Calculated properties

At the LAK ΔSCF on r2SCAN geometries level, an O atom (of a hydroxyl; neighbours Ga at 1.97 Å (which has 4 O), Zn at 1.98 Å (4 O); H at 0.979 Å; 0.98 Å from the defect) at interstitial H (charge +1; as a hydroxyl; nearest metals Zn at 2.3 Å, Ga at 2.4 Å, Ga at 2.8 Å, Zn at 3.0 Å and Zn at 3.1 Å) in amorphous Ga-Zn-O with Ga:Zn = 1:2 (remark: a learned potential made the glass; includes a lasting rearrangement of the glass; without the cell's charged background, about 0.2 eV higher per unit of positive charge) shows an O 1s core-level binding energy shift relative to the O average in the defect-free film of 1.69 eV.

At the HSE06+D3(BJ)//r2SCAN+rVV10 level, Ru_6 on ML 1T-SnS₂ (unreacted with the surface) (remark: the same calculation in r2SCAN+rVV10 missed its lab check; a larger cell may hold a lower, longer shape; rests on an intact structure that is metastable against reacting with the surface; the program warned about an electronic state; its magnetic state differs between methods; the flat form isn't level) shows an energy of the heaped or upright form less the flat-lying form of -1.46 eV.

At the optB88-vdW//rev-vdW-DF2 level, the formation of COOH* and H* from HCOOH* on the Ru(0001) slab with EtCp preadsorbed at a surface density of 1.9 nm⁻² (1.59 nm² cell) (remark: the same calculation in rev-vdW-DF2 missed its lab check on clean surfaces' barriers; any barrier to entering the layer is left out) shows an apparent activation energy relative to the gas-phase reactant of -0.41 eV.

At the DLPNO-CCSD(T)/CBS//B3LYP-D4 plus ωB97M-V/SMD solvation level, the aqueous-phase breaking of the Si-Cl bond of SiCl₂(OH)-Cl by the F⁻ ion (3 further explicit waters, etchant at 1 mol/L, an alternative to the lowest path found, associative path) (remark: this method missed its lab check) shows a ΔG‡(25 °C, largest rise from reactants or any earlier minimum) of 56.7 kJ mol⁻¹.